Within DD-RSH-CAM, antimony replacing magnesium in MgAl$_{2}$O$_{4}$ spinel [No. 227] is found to have a d$_{NN}$(Sb–O) at q = 0 of 2.07 Å, a Sb displacement from the ideal lattice site, charge state 0 of 0.39 Å, a d$_{NN}$(Sb–O) at q = -1 of 2.10 Å and a Sb displacement from the ideal lattice site, charge state -1 of 0.49 Å.